DFT results

r2SCAN gives orthorhombic RbIrWO6 in Imma, No. 74 an average spin moment m_s per Ir site including the moments it induces of 1.63 μB.
r2SCAN+rVV10 shifted to the HSE06 gap gives CsRbSnCl4 in I4mm an ordinary index n_o at 589 nm (E ⊥ c) of 2.72 and a c-axis refractive index at 589 nm of 1.85.
r2SCAN+U shifted to the HSE06 gap gives orthorhombic Y3WO7 in C2221, No. 20 a refractive index n along [100] at λ = 589 nm of 2.21, a n (E ∥ b, λ = 589 nm) of 2.28 and a c-axis refractive index at 589 nm of 2.25.
r2SCAN+rVV10 gives K2BaZn2S4 in C2/m an E(VB) − E(VB−1) of 0.12 eV.
r2SCAN+U shifted to the HSE06 gap gives PbCo2F8 in I-42m a RI (long-wavelength limit) of 1.76, an electronic dielectric constant of 3.11, an optical constant n at 589 nm of 1.82, a long-wavelength birefringence of 0.039, a birefringence value (Δn) at λ = 589 nm of 0.048 and an Abbe number V_d of 17.
r2SCAN gives orthorhombic La2Pt3Ge in Pmm2, No. 25 a density of states at the Fermi energy of 0.49 per eV per atom.
r2SCAN gives tetragonal Nb5Ni4As4 in I4/m, No. 87 an ε′(633 nm) of 4.5 and an ε_2 at 633 nm of 22.
r2SCAN predicts that Nb3BP in Cmcm has a minimum niobium–boron bond distance d_min of 2.19 Å and a minimum niobium–phosphorus bond distance d_min of 2.50 Å.
r2SCAN gives HfZr2CoRh2Al3 in Amm2 (remark: metallic, and in good metals electrons carry most of the heat) a B/G of 2.88, a longitudinal speed of sound of 5.40 km/s, a transverse speed of sound of 2.63 km/s, a Debye velocity of 2.96 km/s, a Debye temperature θ_D of 346 K and a minimum lattice thermal conductivity of 0.91 W/mK.
r2SCAN predicts that BaSr2Pt7B2 in R-3m has a shear modulus of 58.3 GPa, a modulus of elasticity in tension of 153 GPa, a Poisson ratio (ν) of 0.31, a density ρ of 13.2 g/cc, a bulk modulus of 134 GPa and a universal anisotropic index of 0.32.
HSE06 predicts that CdCl2·2H2O in C2/m has a calculated VBM–CBM gap of 5.2 eV.
r2SCAN predicts that monoclinic K2C2O4·H2O in C2/c, No. 15 has a bandgap (r2SCAN, SOC not included) of 3.97 eV.